Calculated properties

At the r²SCAN+rVV10 level, Hf(NO3)4 adsorbed on SiOCH model surface of methylated a-SiO₂ (2.8 Si-CH₃/nm², 1.4 OH/nm²) (1.45 nm² cell) (remark: not checked against measurements; one patch of a glass that a learned potential made; the slab may have a lower form) shows an adsorption energy for molecular (undissociated) adsorption, negative if favourable of -1.11 eV.
At the r²SCAN-D4/SMD//B3LYP-D4 level, the oxidation reaction between aqueous ethaneperoxoic acid and the silicon-germanium bond of Si(OSiH₃)₃-GeH₃ (cluster representation of SiGe with its native oxide on top) (3 further explicit waters, etchant at 1 mol/L, multistep oxidation) (remark: this method missed its lab check) shows a G(reactant complex) − G(separated reactants) at 25 °C of 26.8 kJ mol⁻¹, a Gibbs free energy change for forming the intermediate adduct from the separated reactants at 25 °C of 59.1 kJ mol⁻¹, a Gibbs energy of the second transition state relative to the separated reactants (Ge-O forms, Si-Ge breaks, O-O breaks and 2 H transfers, 25 °C) of 50.1 kJ/mol and a Gibbs free energy change from the separated reactants to the product complex at 25 °C of -444.0 kJ mol⁻¹.
According to PBE0-D3(BJ), gaseous [GaEt]2 has a Ga-C bond distance, center to ligand of 2.009 Å, an IAO partial charge of the central Ga atom of 0.29 e, a QTAIM charge on the central Ga of 0.44 e and an intramolecular distance between the two central atoms of 2.606 Å.
According to CCSD(T)//ωB97X-D3(BJ), the gas-phase ion-pair formation e⁻ + SiMe2I → SiMeI⁺ + CH3⁻ + e⁻ (remark: not checked against measurements) has a 0 K thermochemical threshold energy of 10.62 eV.
According to RPBE on rescaled rev-vdW-DF2 geometries, the Cl_Co defect 2.1 Å beneath the Al/Co-terminated (110) surface of CoAl (Cl relaxes off the site) (remark: the same calculation in rev-vdW-DF2 missed its lab check on pure metals) has a formation energy of substitutional Cl on the Co site, with μ_Cl from gas-phase HCl − ½ H₂ and μ_Co from ferromagnetic bulk Co of 4.16 eV and an impurity segregation energy, E(this site) − E(same site type 4.1 Å deep) of -1.18 eV.
At the r²SCAN+rVV10 level, (Gd,Sc):HfO₂, tetragonal P42/nmc, 6.25% Gd plus 6.25% Sc cation-site substitution with compensating vacancies on 3.12% of O sites (stress-free, one quasi-random Hf28Gd2Sc2O62 cell) (remark: this method missed its lab check; the tetragonal cell is distorted, and is tetragonal only on average) shows a relative energy with respect to the ferroelectric Pca2_1 phase of -9.5 meV per formula unit.
According to rev-vdW-DF2, an ordered monolayer of the phosphonic acid C11H25O3P (R-PO(OH)2 → RPO3H* + ½ H2, R = undecyl) on bare TiN(100) (3.2 molecules per nm², 2 per cell) (remark: this kind of calculation missed its lab check; such changes were mostly too negative) has a WF shift vs. uncoated substrate of 0.32 eV.
At the LAK on r²SCAN geometries level, an O atom (bonded to 1 Ga and 3 Zn; 2.72 Å from the defect) at an O vacancy holding one H (charge +1; as H on metal; the missing O was bonded to 1 In, 1 Ga and 2 Zn; nearest metals Zn at 2.0 Å, Zn at 2.0 Å, Ga at 2.2 Å, In at 2.9 Å and Zn at 3.1 Å) in amorphous In-Ga-Zn oxide (In:Ga:Zn = 2:1:2) (remark: such values missed their lab check; a learned potential made the glass; includes a lasting rearrangement of the glass) shows a ¹⁷O NMR quadrupolar coupling parameter C_Q of -3.91 MHz.
According to LAK ΔSCF on r²SCAN geometries, a Ga atom (with a share of the trapped electrons; neighbours O at 1.85, 1.89 and 1.90 Å; nearest metal In at 2.67 Å; 5.32 Å from the defect) at interstitial H (charge -1; as a hydroxyl; nearest metals Ga at 2.4 Å, In at 2.4 Å, In at 2.7 Å, Ga at 2.9 Å and In at 2.9 Å) in amorphous InGaZnO_x (In/Ga/Zn molar ratio 5/1/3) (remark: not checked against measurements; a learned potential made the glass; the structure isn't a minimum in HSE06; metals trap two of the electrons, and in HSE06 such forms are almost never as stable as charge +1; includes a lasting rearrangement of the glass; without the cell's charged background, about 0.2 eV higher per unit of positive charge) has a Ga 2p core-level binding energy shift relative to the Ga average in the defect-free film of -0.41 eV.
According to HSE06 on r²SCAN geometries, one extra In atom in amorphous SiC:H containing 42% H (charge +1, Fermi level at mid-gap, mean over cells' lowest sites) (remark: not checked against measurements; the glass is a bond-switching model) has a solution energy referenced to the isolated In atom of -0.19 eV.
According to r²SCAN+rVV10, the reaction HfCp(NMe2)3 → C11H22HfN3* + H* (by C-H scission; HfCp(NMe2)3 = (cyclopentadienyl)tris(dimethylamido)hafnium) at a full inhibitor layer of thiophene (bound by thiophene → C4H4S*; 2.5 per nm²), less one molecule per cell, on bare Ru(0001) (1.57 nm² cell) has a reacting C-H distance at the transition state of 1.54 Å, a reacting H-Ru distance at the transition state of 2.06 Å and a reacting C-Ru distance at the transition state of 3.33 Å.
At the B3LYP-D4/C-PCM with 12 explicit outer waters level, [Pb(C₂H₇NO)(H₂O)₃]2+ in water (square pyramidal, singlet, ligand bound by 1 alcohol OH and 1 amine N, protonated at coordinated alcohol O; ligand, in any protonation state: ethanolamine) (remark: a structure keeps a stray imaginary mode) shows a mean Pb–N_amine distance of 2.490 Å, a mean bond length from Pb to the ligand's alcohol OH of 2.664 Å, a mean Pb–O(H2O) bond length of 2.596 Å, a number of H-bonds donated to outer-shell waters of 9 and a H-bond count with outer waters (solute as acceptor) of 4.